monoclinic HfO2 [P21/c], interstitial N, net spin 1 μB at charge -2 and 0 μB at charge -3 / HISS + one-dimensional multiphonon theory with HSE06 coupling (remark: one charge is never the lowest (negative U); the same atoms are lower as another defect; the carrier changes its orbital on the way; depends on where the coupling is taken; such values missed their lab check badly, and real capture can be far faster) / direct multiphonon capture cross-section at 300 K (electron capture at charge -2): 3.1e-24 cm²
beta-Si3N4, Se incorporated on the N sublattice (SeN), at the N site with 3 Si neighbors (average distance 1.74 Å), spin moment 0 μB in the -1 charge state and 1 μB in the -2 charge state, with the -1 charge state in a metastable structure / HSE06 + one-dimensional multiphonon theory (remark: it has rearranged away from the named sites; one charge is never the lowest (negative U); from an extrapolated curve; such values missed their lab check badly, and real capture can be far faster) / direct multiphonon capture cross-section at 300 K (electron capture at charge -1): 1.6e-17 cm² / direct multiphonon capture cross-section at 150 K (electron capture at charge -1): 2e-18 cm² / direct multiphonon capture cross-section at 450 K (electron capture at charge -1): 4.1e-17 cm² / direct multiphonon capture coefficient at 300 K (electron capture at charge -1): 2.2e-10 cm³/s / activation energy of the capture cross-section near 300 K (electron capture at charge -1): 0.07 eV